Simulation summary

formula & symmetry & system & functional & remark & result \\
\hline
Si(100)-(2×1):Cl with one Cl on each dimer atom & - & etch step (*Ge)2SiCl2 → the surface without it + SiCl2(g) (SiCl2 leaving; once the site has reacted with 1 Cl2; Ge in place of two of the site's Si neighbours), surface area of 1.18 nm² per cell & HSE06-D3(BJ)//r²SCAN+rVV10 & r2SCAN+rVV10 missed its lab check on desorption; includes the strain of a crowded layer & overall reaction energy to the desorbed products 1.46 eV; energy to desorb the gaseous product 0.43 eV \\
gas-phase electron-impact dissociative ionization e + PdO(OH) → PdO⁺ + OH + 2e & - & - & ωB97M-V//ωB97X-D3(BJ) & not checked against measurements & E$_{th}$ (thermochemical, 0 K) 11.43 eV \\
the gas-phase reaction Hf(OMe)3(OEt) → Hf(OMe)3 + OEt & - & - & a collision-limit estimate on PBE0-D3(BJ) & not checked against measurements & log10 of the upper limit to the high-pressure-limit rate constant (s⁻¹) at 200 °C -30.0; log10 of the upper limit to the high-pressure-limit rate constant (s⁻¹) at 300 °C -21.0; log10 of the upper limit to the high-pressure-limit rate constant (s⁻¹) at 400 °C -14.7 \\
reaction MoO$_{2}$FCl(g) + e⁻ → MoO$_{2}$Cl⁻(g) + F(g) & - & - & r²SCAN-D4//ωB97X-D3(BJ) & not checked against measurements; a ground state's spin is unsure & E$_{th}$ (thermochemical, 0 K) 3.41 eV \\
gaseous GeCl2(NEtMe)⁻ & - & singlet, anion of: dichloro(ethylmethylamido)germanium & ωB97X-D3(BJ) & - & Ge Hirshfeld charge 0.09 e; minimum Hirshfeld atomic charge q(Cl) -0.38 e; highest q$_{Hirshfeld}$ among the Cl atoms -0.35 e; Hirshfeld charge of the ethylmethylamido group -0.35 e \\
InGaZnO$_{4}$ in the amorphous state & - & O atom (bonded to 1 In and 2 Ga; 3.65 Å from the defect) at an O vacancy holding one H (charge +1; as H on metal; the missing O was bonded to 1 In, 2 Ga and 1 Zn; nearest metals Ga at 1.9 Å, Zn at 2.1 Å, In at 2.3 Å, Ga at 2.5 Å and Ga at 2.9 Å) & LAK on r²SCAN geometries & such values missed their lab check; a learned potential made the glass & electric quadrupole coupling constant C_Q of the O-17 nucleus 4.65 MHz \\
VN & P$\bar{6}$m2 & hydrogen interstitial defect ($\mathrm{H_{i}}$), most stable position, H coordination: 3 V + 6 N & r2SCAN & - & QTAIM atomic charge q(H) -0.33 e; hydrogen atomic volume V from Bader partitioning 2.8 Å³ \\
freestanding (011)-oriented Hf$_{0.5}$Zr$_{0.5}$O$_{2}$ thin film 8 cation layers thick, cut from the ferroelectric orthorhombic Pca2_1 phase & - & c as the polar axis, Hf layers alternating with Zr layers, each surface carrying 3 adsorbed HF per 37 Å² & r²SCAN+rVV10 & not checked against measurements & mean cation q$_{Bader}$ (cation layer 1 from the +P face) 2.70 e; mean cation q$_{Bader}$ (cation layer 2 from the +P face) 2.68 e; mean cation q$_{Bader}$ (cation layer 3 from the +P face) 2.67 e; mean cation q$_{Bader}$ (cation layer 4 from the +P face) 2.67 e; mean cation q$_{Bader}$ (cation layer 5 from the +P face) 2.67 e; mean cation q$_{Bader}$ (cation layer 6 from the +P face) 2.67 e \\
180° (100) domain wall of tetragonal BaTiO$_{3}$ & - & biaxially strained by -2% in the plane perpendicular to the polarization & r²SCAN+rVV10 & not checked against measurements & E$_{DW}$ 21.2 mJ/m²; DW migration barrier (whole wall, one step) 99.9 mJ/m²; electric field at which the barrier to whole-wall motion vanishes at 0 K 6.1 MV/cm; change in polarization across the domain wall 92.3 μC/cm²; domain-wall expansion (wall-normal) 1 pm; largest Bloch-like polar displacement in the wall 0.000 Å \\
oxidative addition RhCl(CO)$_{2}$(g) + SiH$_{2}$Cl$_{2}$(g) → RhH(SiHCl$_{2}$)Cl(CO)$_{2}$(g) & - & - & PW6B95-D3(BJ)//ωB97X-D3(BJ) & the same calculation in ωB97M-V missed its lab check on transition metals' reaction enthalpies & ΔH$_{rxn}$ at 298 K -83.3 kJ/mol \\
amorphous oxide with a metal composition of In:Ga:Zn = 3:1:2 & - & O atom (bonded to 1 Ga and 3 Zn; 3.36 Å from the defect) at an O vacancy holding one H (charge +1; as H on metal; the missing O was bonded to 3 In; nearest metals In at 2.1 Å, In at 2.2 Å, In at 2.6 Å, Zn at 3.3 Å and Zn at 3.5 Å) & r2SCAN & such values missed their lab check; a learned potential made the glass & electric quadrupole coupling constant C_Q of the O-17 nucleus -3.39 MHz; quadrupole asymmetry parameter η 0.68 \\
gas-phase dissociation Rh(MeCp)(C2H4)⁻ → Rh(C2H4)⁻ + MeCp & - & - & ωB97M-V//ωB97X-D3(BJ) & not checked against measurements; spin-contaminated & 0 K dissociation energy 3.79 eV \\